Relaxed structures from a DFT study of As on N's site at the threading screw (c-type) dislocation in AlN (P63mc)

They can include metastable forms and reference structures, such as a clean host or a free molecule. Learned potentials proposed many of the starting structures, and made any amorphous part.

The defect in the dipole's cell (Al336AsN335, charge +2), relaxed in r2SCAN:
672
Lattice="17.0646 -18.8737 2.4891 20.2065 18.8737 -2.4891 0 0 9.9566" pbc="T T T"
N 26.645 11.689 -1.436
N 17.385 11.666 -1.327
N 15.857 14.316 -1.318
N 20.461 11.697 -1.213
N 23.555 11.697 -1.249
N 18.912 14.409 -1.117
N 22.007 14.408 -1.069
Al 14.239 9.862 -1.001
Al 26.674 9.894 -0.891
Al 15.804 7.211 -0.809
Al 25.128 7.197 -0.753
Al 17.357 9.875 -0.758
Al 15.809 12.523 -0.816
N 20.447 17.115 -0.832
Al 20.454 9.894 -0.655
Al 23.565 9.896 -0.699
Al 25.12 12.587 -0.692
Al 18.9 7.191 -0.636
Al 22.004 7.208 -0.614
Al 18.904 12.586 -0.631
Al 22.011 12.59 -0.588
Al 17.345 4.502 -0.538
Al 23.559 4.539 -0.494
Al 17.348 15.274 -0.538
Al 20.446 4.507 -0.441
Al 20.458 15.283 -0.415
Al 18.89 1.812 -0.201
Al 21.978 1.817 -0.173
Al 25.004 1.922 -0.206
N 31.074 1.89 -0.247
N 4.915 4.505 -0.12
Al 17.31 -0.879 0.119
Al 20.42 -0.883 0.132
Al 1.797 0.889 0.055
Al 4.897 0.885 0.069
Al 32.7 0.92 0.143
Al 35.942 0.887 0.081
N 32.808 4.514 0.135
N 7.982 4.611 0.095
Al 14.12 -0.92 0.207
Al 23.525 -0.895 0.221
Al 7.939 0.927 0.24
N 9.335 2.073 0.17
N 28.037 -2.223 0.4
N 9.6 7.197 0.417
Al 15.768 -3.576 0.504
Al 6.454 3.593 0.472
Al 25.041 -3.686 0.634
N 11.162 4.496 0.595
N 29.682 4.494 0.638
N 11.157 9.875 0.576
N 29.814 -4.552 0.738
Al 26.568 -1.286 0.673
Al 11.063 1.497 0.675
Al 12.668 -3.524 0.821
Al 29.711 -1.569 0.824
Al 31.3 3.561 0.83
Al 7.978 6.339 0.816
N 12.712 7.193 0.776
Al 9.447 3.766 0.883
N 28.185 7.197 0.852
N 14.264 9.881 0.901
Al 26.592 -6.394 0.956
N 7.978 -4.479 1.038
N 12.875 1.956 1.044
N 26.633 9.882 1.008
Al 28.108 -3.899 1.096
N 31.507 -1.973 1.105
N 14.283 4.547 1.11
N 26.61 4.47 1.103
N 15.82 7.201 1.091
N 25.085 7.187 1.142
N 17.364 9.893 1.141
N 15.811 12.587 1.081
Al 11.134 -6.274 1.164
N 9.565 -1.73 1.205
Al 11.119 6.292 1.181
Al 29.776 6.299 1.246
N 20.451 9.898 1.246
N 23.544 9.898 1.201
N 25.091 12.6 1.209
Al 9.578 -8.973 1.294
Al 29.761 -6.353 1.32
N 4.901 -4.47 1.326
N 18.903 7.181 1.264
N 21.994 7.189 1.287
Al 12.676 8.98 1.342
N 18.906 12.608 1.269
N 21.999 12.605 1.312
N 27.906 1.628 1.45
N 17.346 4.47 1.361
N 23.539 4.481 1.408
Al 28.224 8.996 1.443
N 17.353 15.315 1.357
Al 8.018 -6.289 1.533
Al 9.566 -3.609 1.494
N 6.43 -1.77 1.509
N 20.44 4.476 1.459
Al 14.236 11.661 1.501
N 20.452 15.308 1.484
N 3.348 -1.764 1.643
N 34.4 -1.737 1.587
N 15.765 1.745 1.596
Al 28.162 3.591 1.551
Al 12.703 3.673 1.568
Al 14.238 6.334 1.59
Al 26.664 6.304 1.614
Al 15.794 8.993 1.636
Al 26.654 11.662 1.647
Al 31.353 -3.709 1.652
N 18.87 1.769 1.699
N 21.955 1.772 1.726
N 24.986 1.777 1.687
Al 25.108 8.993 1.705
Al 15.792 14.363 1.744
Al 17.335 6.293 1.828
Al 18.897 8.988 1.806
Al 22.001 8.999 1.833
Al 17.35 11.679 1.752
Al 23.557 11.691 1.829
Al 6.47 -3.603 1.897
Al 15.769 3.602 1.93
Al 20.442 6.299 1.927
Al 23.55 6.313 1.87
Al 20.451 11.69 1.864
N 17.304 -0.93 2.014
N 20.425 -0.923 2.033
N 1.79 0.93 1.954
N 4.899 0.934 1.974
N 35.93 0.941 1.97
Al 25.091 3.637 2.02
Al 18.895 14.382 1.959
Al 22.006 14.383 2.008
Al 3.36 -3.594 2.054
N 14.096 -0.977 2.128
N 23.538 -0.935 2.127
N 7.945 0.942 2.104
N 32.674 1.007 2.06
Al 18.875 3.602 2.099
Al 21.979 3.611 2.123
Al 7.887 -0.885 2.208
Al 32.793 -0.924 2.185
Al 10.676 -0.721 2.194
Al 14.128 0.944 2.2
Al 20.453 17.072 2.242
N 18.866 -14.375 2.303
N 18.874 -3.61 2.29
N 21.987 -3.616 2.341
Al 1.802 -0.903 2.344
Al 4.896 -0.907 2.314
Al 35.962 -0.9 2.329
N 15.737 -14.37 2.372
N 15.755 -3.616 2.399
Al 29.116 0.569 2.356
Al 17.303 0.909 2.36
Al 20.398 0.911 2.416
N 10.975 0.995 2.434
N 6.472 3.621 2.377
N 17.316 -11.685 2.49
N 20.427 -11.682 2.477
N 18.876 -8.989 2.52
N 17.321 -6.297 2.499
N 20.431 -6.297 2.467
N 25.085 -3.657 2.539
N 26.58 -1.04 2.461
Al 26.352 0.799 2.451
Al 23.446 0.908 2.452
N 23.524 -11.654 2.612
N 15.769 -8.997 2.617
N 21.98 -8.986 2.571
N 23.54 -6.32 2.588
N 29.612 -1.095 2.624
Al 3.354 1.785 2.648
N 14.2 -11.67 2.653
N 14.211 -6.335 2.684
N 12.639 -3.679 2.726
Al 15.737 -1.768 2.742
Al 18.858 -1.784 2.7
Al 34.387 1.792 2.693
N 9.553 3.693 2.742
N 31.281 3.695 2.727
N 8.024 6.322 2.715
Al 17.316 -15.289 2.833
Al 20.421 -15.295 2.833
N 25.099 -9.01 2.766
Al 21.955 -1.792 2.754
Al 6.436 1.785 2.761
N 12.644 -8.985 2.862
N 26.644 -6.351 2.855
Al 14.204 -15.281 2.971
Al 18.877 -12.597 3.013
N 11.072 -11.673 2.953
Al 17.324 -4.479 2.983
Al 20.417 -4.486 2.954
N 28.186 -3.756 2.958
Al 24.997 -1.859 2.993
Al 9.493 1.847 3.039
Al 4.909 4.483 2.956
Al 15.777 -12.588 3.098
Al 21.969 -12.593 3.077
Al 17.334 -9.896 3.132
Al 20.424 -9.895 3.113
Al 18.877 -7.187 3.083
Al 21.964 -7.195 3.133
N 11.085 -6.297 3.064
Al 23.502 -4.52 3.083
N 11.16 6.273 3.081
N 29.738 6.328 3.138
Al 23.509 -9.886 3.244
N 9.534 -8.983 3.192
Al 15.791 -7.2 3.19
N 29.788 -6.314 3.219
Al 14.242 -4.534 3.176
Al 7.977 4.517 3.227
Al 32.902 4.554 3.179
N 12.71 8.968 3.242
Al 12.673 -12.567 3.329
Al 14.233 -9.88 3.3
Al 25.06 -7.227 3.332
Al 12.727 -1.956 3.317
Al 28.144 -1.943 3.315
Al 31.356 1.961 3.268
N 28.192 9.004 3.342
N 7.956 -6.325 3.433
Al 26.583 -4.573 3.403
N 9.424 -3.72 3.364
N 28.061 3.752 3.42
N 14.264 11.67 3.398
Al 26.632 -9.896 3.502
Al 12.681 -7.192 3.462
N 12.671 3.517 3.465
N 14.252 6.268 3.484
N 26.607 6.344 3.518
Al 9.565 7.181 3.488
N 15.812 8.973 3.533
N 26.635 11.679 3.548
Al 11.125 -9.88 3.593
Al 28.187 -7.217 3.635
N 31.313 -3.557 3.552
N 25.082 9.004 3.606
N 17.37 11.678 3.648
N 15.836 14.376 3.628
Al 11.101 -4.505 3.654
Al 11.074 4.489 3.693
Al 29.748 4.548 3.674
N 17.352 6.267 3.726
N 18.909 8.977 3.705
N 21.998 8.993 3.734
Al 11.122 9.872 3.657
N 23.549 11.705 3.729
Al 9.568 -7.197 3.817
Al 29.728 -4.548 3.836
N 6.428 -3.572 3.806
N 10.966 -1.375 3.793
N 29.585 1.43 3.78
N 15.789 3.56 3.821
N 20.447 6.277 3.826
N 23.534 6.294 3.771
N 20.457 11.695 3.765
N 25.069 3.608 3.915
Al 12.663 7.18 3.866
Al 28.217 7.228 3.92
N 18.913 14.398 3.862
N 22.01 14.408 3.909
N 3.339 -3.568 3.953
N 18.887 3.574 3.997
N 21.982 3.579 4.023
Al 14.228 9.87 3.979
N 7.907 -0.866 4.055
N 32.805 -0.835 4.102
N 14.123 0.863 4.115
Al 26.662 9.893 4.091
Al 15.795 12.56 4.145
N 20.473 17.106 4.143
Al 7.967 -4.587 4.154
Al 9.289 -2.053 4.194
N 1.796 -0.874 4.242
N 4.883 -0.873 4.213
N 35.959 -0.867 4.223
Al 27.911 2.106 4.241
Al 14.195 4.48 4.163
Al 26.608 4.631 4.239
Al 15.776 7.184 4.168
Al 25.09 7.239 4.228
Al 17.342 9.877 4.217
Al 31.212 -1.806 4.302
N 17.307 0.876 4.252
N 20.419 0.883 4.314
N 23.494 0.884 4.346
N 26.507 0.896 4.288
Al 12.446 1.758 4.269
Al 18.883 7.19 4.34
Al 20.445 9.894 4.323
Al 23.552 9.909 4.28
Al 18.9 12.58 4.348
Al 25.118 12.592 4.287
Al 4.902 -4.496 4.405
Al 17.309 4.493 4.437
Al 21.987 7.211 4.364
Al 22.007 12.592 4.391
Al 17.355 15.26 4.444
N 3.388 1.812 4.548
Al 20.423 4.507 4.536
Al 23.52 4.537 4.486
Al 6.434 -1.804 4.645
N 15.808 -1.822 4.638
N 18.895 -1.809 4.598
Al 34.386 -1.805 4.619
Al 15.7 1.801 4.616
N 34.479 1.843 4.58
Al 20.463 15.278 4.562
N 17.308 -15.254 4.731
N 20.424 -15.26 4.733
Al 3.351 -1.803 4.727
N 22.004 -1.809 4.654
N 6.525 1.809 4.662
Al 18.847 1.812 4.772
Al 21.944 1.826 4.822
Al 25 1.87 4.759
N 14.186 -15.237 4.861
N 18.877 -12.576 4.913
N 17.335 -4.504 4.882
N 20.444 -4.498 4.855
N 25.107 -1.823 4.876
N 9.714 1.852 4.897
N 4.945 4.498 4.858
N 15.762 -12.567 4.996
N 21.986 -12.572 4.977
N 17.331 -9.892 5.031
N 20.436 -9.885 5.013
N 18.887 -7.193 4.983
N 21.994 -7.192 5.033
N 23.557 -4.509 4.983
Al 1.833 0.889 5.031
Al 36.021 0.894 5.038
Al 17.312 -17.082 5.131
N 23.542 -9.881 5.142
N 15.792 -7.221 5.087
N 14.27 -4.608 5.072
Al 17.342 -0.881 5.088
Al 20.43 -0.882 5.111
Al 4.942 0.882 5.059
N 31.603 2.089 5.111
N 8.064 4.51 5.118
N 32.942 4.643 5.069
N 12.653 -12.523 5.216
N 14.214 -9.867 5.197
N 25.105 -7.212 5.228
N 12.912 -2.07 5.152
N 28.267 -1.833 5.187
Al 14.303 -0.923 5.232
Al 23.519 -0.874 5.215
Al 8.136 0.921 5.168
Al 33.007 0.921 5.16
N 26.662 -4.529 5.286
Al 18.877 -14.392 5.381
N 26.667 -9.895 5.4
N 12.652 -7.195 5.363
Al 18.885 -3.579 5.37
Al 21.981 -3.584 5.421
Al 26.682 -0.916 5.35
N 9.614 7.188 5.386
Al 15.778 -14.385 5.451
N 11.095 -9.871 5.491
N 28.229 -7.209 5.532
Al 20.432 -6.282 5.547
Al 15.792 -3.592 5.465
Al 6.483 3.576 5.467
Al 17.338 -11.692 5.568
Al 20.428 -11.691 5.556
Al 18.885 -8.987 5.598
Al 17.342 -6.284 5.574
N 11.089 -4.495 5.554
Al 25.078 -3.605 5.638
Al 11.18 -1.497 5.648
Al 29.901 1.519 5.588
N 11.184 4.494 5.587
N 29.766 4.554 5.567
N 11.157 9.876 5.555
Al 14.243 -11.661 5.725
Al 23.513 -11.68 5.7
Al 15.801 -8.995 5.697
Al 21.975 -8.986 5.653
N 9.539 -7.19 5.717
Al 23.53 -6.297 5.672
N 29.795 -4.512 5.724
Al 25.078 -9.004 5.846
Al 14.271 -6.341 5.777
Al 9.584 3.52 5.806
Al 31.475 3.82 5.81
Al 8.021 6.285 5.786
N 12.708 7.183 5.762
N 28.194 7.222 5.822
Al 12.686 -8.98 5.939
Al 26.631 -6.319 5.932
Al 12.799 -3.766 5.856
N 14.261 9.875 5.876
Al 11.135 -11.655 6.035
Al 28.19 -3.568 5.979
N 9.372 -1.955 6.006
N 28.14 2.036 6.044
N 14.27 4.479 6.045
N 26.645 9.909 5.99
N 15.838 12.547 6.043
Al 11.131 -6.291 6.128
N 7.965 -4.544 6.058
N 26.632 4.569 6.142
N 15.812 7.182 6.063
N 25.086 7.219 6.131
N 17.368 9.875 6.115
N 31.344 -1.76 6.238
N 12.686 1.729 6.21
Al 11.116 6.273 6.17
Al 29.807 6.352 6.193
N 18.903 7.178 6.241
N 20.452 9.899 6.224
N 23.545 9.911 6.181
N 18.911 12.603 6.25
N 25.103 12.614 6.186
Al 9.577 -8.976 6.269
Al 29.737 -6.309 6.305
N 4.9 -4.464 6.305
N 17.347 4.474 6.339
N 21.992 7.197 6.265
Al 12.676 8.973 6.319
N 22.004 12.61 6.291
N 20.447 4.477 6.437
N 23.535 4.502 6.383
Al 28.234 9.018 6.42
N 17.365 15.312 6.354
Al 8.011 -6.33 6.535
Al 9.543 -3.674 6.525
N 34.458 -1.782 6.521
N 6.478 -1.741 6.541
N 15.818 1.774 6.519
Al 12.682 3.61 6.498
Al 28.267 3.779 6.538
Al 14.231 6.29 6.543
Al 14.241 11.656 6.464
N 20.463 15.311 6.462
Al 31.314 -3.648 6.579
N 3.369 -1.762 6.628
Al 26.671 6.371 6.628
Al 15.791 8.979 6.607
Al 26.678 11.7 6.626
N 18.896 1.774 6.672
N 22.003 1.783 6.72
N 25.106 1.829 6.654
Al 25.113 9.021 6.69
Al 17.363 11.654 6.729
Al 15.839 14.287 6.734
Al 17.336 6.293 6.805
Al 23.551 6.329 6.847
Al 18.901 8.982 6.783
Al 22.004 9.005 6.812
Al 20.458 11.691 6.843
Al 23.567 11.702 6.808
Al 6.475 -3.597 6.877
N 1.836 0.928 6.932
N 36.031 0.934 6.943
Al 15.776 3.607 6.908
Al 20.445 6.3 6.904
Al 18.911 14.38 6.94
N 17.346 -17.052 7.027
Al 3.365 -3.592 7.036
N 17.349 -0.927 6.993
N 20.454 -0.918 7.01
N 4.95 0.934 6.953
N 33.079 0.916 7.015
Al 26.797 1.15 6.992
Al 25.104 3.684 6.97
Al 22.018 14.388 6.986
N 14.3 -0.942 7.098
N 23.568 -0.901 7.106
Al 30.104 -0.823 7.147
N 8.157 0.98 7.088
Al 18.884 3.605 7.074
Al 21.993 3.62 7.108
Al 8.11 -0.942 7.154
Al 32.991 -0.903 7.193
Al 11.575 0.709 7.188
Al 14.36 0.885 7.209
Al 20.47 17.076 7.224
N 15.785 -14.354 7.35
N 18.891 -14.371 7.281
N 18.891 -3.607 7.269
N 22.004 -3.601 7.32
Al 1.824 -0.904 7.323
Al 4.934 -0.905 7.298
Al 36.004 -0.906 7.3
Al 17.346 0.913 7.334
N 30.138 0.954 7.293
N 20.443 -6.293 7.446
N 15.779 -3.617 7.371
N 11.265 -1.008 7.419
N 26.745 -0.733 7.365
Al 20.436 0.915 7.389
Al 23.556 0.939 7.412
N 6.497 3.617 7.362
N 17.335 -11.676 7.468
N 20.444 -11.682 7.457
N 18.887 -8.987 7.498
N 17.334 -6.296 7.475
N 25.124 -3.578 7.525
N 23.551 -11.681 7.596
N 14.239 -11.626 7.624
N 15.785 -8.981 7.596
N 21.995 -8.987 7.551
N 23.556 -6.295 7.569
Al 3.389 1.784 7.624
N 25.106 -9.007 7.742
N 14.23 -6.318 7.677
N 12.697 -3.695 7.715
Al 18.89 -1.78 7.681
Al 21.991 -1.776 7.733
Al 6.511 1.767 7.697
Al 34.543 1.795 7.724
N 9.613 3.677 7.711
N 31.393 3.703 7.667
N 8.039 6.331 7.677
Al 17.347 -15.287 7.811
Al 20.444 -15.295 7.811
N 12.656 -8.967 7.838
N 26.657 -6.335 7.822
Al 15.81 -1.783 7.763
Al 31.666 1.861 7.784
Al 14.259 -15.264 7.929
N 11.109 -11.638 7.937
Al 20.434 -4.481 7.932
N 28.206 -3.645 7.874
Al 25.115 -1.727 7.882
Al 4.923 4.475 7.938
Al 18.891 -12.594 7.992
N 11.091 -6.27 8.029
Al 17.34 -4.482 7.958
Al 12.756 -1.851 8.025
Al 15.797 -12.574 8.07
Al 21.985 -12.601 8.058
Al 17.344 -9.889 8.111
Al 20.434 -9.893 8.091
Al 18.887 -7.186 8.061
Al 21.979 -7.188 8.108
Al 23.533 -4.481 8.05
N 11.165 6.292 8.072
N 29.768 6.325 8.095
Al 23.525 -9.899 8.219
N 9.542 -8.959 8.171
Al 15.805 -7.191 8.176
N 29.775 -6.305 8.204
Al 14.273 -4.517 8.204
Al 8.007 4.529 8.156
Al 32.953 4.546 8.196
N 12.716 8.974 8.219
Al 12.732 -12.499 8.312
Al 14.251 -9.853 8.279
Al 25.072 -7.218 8.299
Al 26.619 -4.543 8.319
Al 9.523 1.954 8.295
N 28.199 8.99 8.32
Al 12.688 -7.175 8.435
N 7.997 -6.264 8.43
N 9.576 -3.52 8.421
N 28.372 3.534 8.402
N 12.828 3.717 8.367
N 14.295 6.321 8.444
N 14.284 11.65 8.365
Al 26.634 -9.904 8.477
N 31.419 -3.708 8.454
Al 28.134 -1.935 8.527
N 26.671 6.262 8.521
Al 9.567 7.182 8.472
N 15.829 8.984 8.508
Al 11.138 -9.851 8.572
Al 28.185 -7.213 8.615
N 25.103 8.982 8.587
Al 11.124 9.858 8.635
Al 11.173 -4.489 8.653
Al 11.148 4.502 8.653
Al 29.882 4.58 8.684
N 17.369 6.274 8.707
N 23.551 6.291 8.744
N 18.92 8.974 8.684
N 22.006 8.99 8.712
Al 9.587 -7.173 8.808
Al 29.762 -4.524 8.782
N 6.458 -3.556 8.767
N 11.286 1.366 8.783
Al 29.345 1.825 8.766
N 15.824 3.573 8.817
N 20.462 6.276 8.804
Al 12.682 7.191 8.833
N 3.357 -3.565 8.934
N 29.871 -1.297 8.86
N 25.103 3.602 8.86
Al 28.244 7.211 8.913
N 18.914 3.574 8.974
N 22.013 3.581 9.007
Al 8.049 -4.476 9.113
N 8.12 -0.862 9.068
N 32.93 -0.838 9.055
N 14.348 0.864 9.056
Al 31.556 -2.026 9.233
Al 9.791 -1.755 9.217
N 1.813 -0.873 9.222
N 4.934 -0.872 9.19
N 35.983 -0.864 9.2
N 17.368 0.877 9.233
Al 12.961 2.048 9.19
Al 26.751 4.469 9.172
Al 14.28 4.586 9.164
N 20.45 0.879 9.286
N 23.56 0.879 9.307
Al 4.931 -4.482 9.381
N 3.348 1.813 9.523
Al 6.538 -1.795 9.562
N 18.874 -1.807 9.582
N 21.994 -1.808 9.634
Al 34.437 -1.791 9.645
N 6.441 1.825 9.592
N 34.323 1.814 9.626
N 17.335 -15.255 9.713
N 20.443 -15.26 9.71
Al 3.382 -1.799 9.699
N 15.735 -1.806 9.664
As 27.275 0.855 9.667
Al 15.811 1.807 9.658
N 14.235 -15.248 9.839
N 20.429 -4.497 9.832
N 25.073 -1.881 9.79
N 18.882 -12.573 9.891
N 17.311 -4.495 9.86
N 23.523 -4.537 9.949
N 12.554 -1.854 9.882
N 15.772 -12.56 9.972
N 21.99 -12.579 9.957
N 17.325 -9.881 10.011
N 20.431 -9.887 9.99
N 18.875 -7.189 9.962
N 21.978 -7.202 10.007
Al 17.364 -17.084 10.116
N 23.534 -9.892 10.115
N 15.768 -7.19 10.073
N 14.193 -4.51 10.094
N 12.679 -12.529 10.212
N 14.214 -9.86 10.179
N 25.077 -7.248 10.197
N 26.603 -4.648 10.222
N 12.64 -7.183 10.333
Al 18.87 -3.578 10.347
Al 15.803 -14.375 10.426
Al 18.893 -14.39 10.359
N 26.665 -9.899 10.379
Al 21.967 -3.59 10.396
Al 17.342 -11.685 10.546
Al 20.431 -11.693 10.534
N 11.1 -9.863 10.469
N 28.225 -7.223 10.519
Al 20.423 -6.283 10.524
N 11.069 -4.494 10.546
Al 18.882 -8.984 10.577
Al 21.969 -8.993 10.627
Al 17.33 -6.275 10.557
Al 23.511 -6.321 10.644
Al 14.258 -11.654 10.714
Al 23.518 -11.687 10.669
Al 15.793 -8.977 10.678
N 9.542 -7.183 10.704
Al 14.232 -6.286 10.75
Al 25.065 -9.027 10.822
Al 12.687 -8.966 10.919
Al 11.153 -11.645 11.012
N 17.288 -17.059 12.018
